DFT results

Compound; Space group; Case; Method; Result
Cu4MnNiGe2S8; Amm2; -; DFT-PBEsol; "cell length a 7.438 Å; b lattice parameter 7.444 Å; length of lattice vector c 10.29 Å; density 4.487 g cm⁻³; nearest-neighbor distance averaged over all atoms 2.242 Å"
monoclinic Pb2ZnHgTe4; P2/m; under 1.5 GPa; DFT (r2SCAN); "cell length a 7.550 Å; b lattice parameter 4.344 Å; length of lattice vector c 7.578 Å; density 8.439 g cm⁻³; nearest-neighbor distance averaged over all atoms 3.003 Å; distance from mercury to the closest atom in its first coordination shell 3.017 Å"